Q: What does r2SCAN+rVV10 give for amorphous Y42Sr38Hf20 oxide (remark: a learned potential made the glass)?
A: The density is 5.690 g/cm³, the Young's modulus (Y) is 90.4 GPa, the average cation CN is 6.03, the average bond length d_avg is 2.346 Å and the formation energy is -3.56 eV atom⁻¹.

Task: estimate the r²SCAN result for amorphous Zr67Ti25Ta8 oxide (remark: a learned potential made the glass).
Answer: low-frequency dielectric constant 24.5

Q: What does r2SCAN with HSE06's shift give for amorphous Si55Ba40Mg5 oxynitride with 42% N (remark: a learned potential made the glass)?
A: The calculated Tauc gap energy ET is 3.95 eV and the n (λ = 633 nm) is 1.868.

Task: estimate the r2SCAN+rVV10 result for a-Al0.7Si0.25Zr0.05O1.65 (remark: a learned potential made the glass).
Answer: density 3.018 g/cm³, Young's modulus (Y) 126 GPa, average cation CN 4.47, average bond length d_avg 1.791 Å and formation energy -3.15 eV atom⁻¹

Task: estimate the r²SCAN result for amorphous Fe71B21Ta8 (remark: a learned potential made the glass).
Answer: density 8.534 g/cm³, mean number of nearest neighbours 12.2, average bond length d_avg 2.503 Å and formation energy 0.00950 eV atom⁻¹

Q: What does r2SCAN+rVV10 give for amorphous Ge45Sb17Se28Te10 (remark: a learned potential made the glass)?
A: The density is 5.254 g/cm³, the Young's modulus (Y) is 35.1 GPa, the mean number of nearest neighbours is 3.12, the average bond length d_avg is 2.582 Å and the formation energy is -0.00803 eV atom⁻¹.

Task: estimate the r²SCAN result for a-SnGaInOx (Sn:Ga:In = 54:25:21) (remark: a learned potential made the glass).
Answer: low-frequency dielectric constant 14.1

Q: What does r2SCAN+rVV10 give for a-Hf0.56Al0.2Zr0.17Nb0.07O1.94 (remark: a learned potential made the glass)?
A: The density is 7.368 g/cm³, the Young's modulus (Y) is 140 GPa, the average cation CN is 6.02, the average bond length d_avg is 2.055 Å and the formation energy is -3.55 eV atom⁻¹.

Q: What does r2SCAN with HSE06's shift give for amorphous Ge59Zr22Hf19 oxide (remark: a learned potential made the glass)?
A: The calculated Tauc gap energy ET is 5.11 eV and the n (λ = 633 nm) is 1.915.

Q: What does r²SCAN give for a-Se0.85As0.15 (remark: a learned potential made the glass)?
A: The low-frequency dielectric constant is 9.40.

Task: estimate the r2SCAN+rVV10 result for a-SnZnOx (Sn:Zn = 56:44) (remark: a learned potential made the glass).
Answer: density 6.342 g/cm³, Young's modulus (Y) 124 GPa, average cation CN 5.26, average bond length d_avg 2.047 Å and formation energy -1.70 eV atom⁻¹

Q: What does r²SCAN give for amorphous hafnium zirconium silicon oxynitride (Zr/(Hf+Zr+Si) = 0.12, Si/(Hf+Zr+Si) = 0.1, N/(N+O) = 0.21) (remark: a learned potential made the glass)?
A: The low-frequency dielectric constant is 20.1.